DFT results

Crystal; Functional; Remark; SD of ε(+2/0) over sites at the valence band top [eV]; Site-to-site standard deviation of the +2/0 thermodynamic transition level measured from the valence band maximum (sites at the valence band edge) [eV]
peroxide state of self-trapped holes (charge +2) in amorphous In-Ga oxide with cation ratio In:Ga = 1:1; r2SCAN meta-GGA; "a learned potential made the glass; not checked against measurements, and a related check on crystals missed"; 0.26; 0.21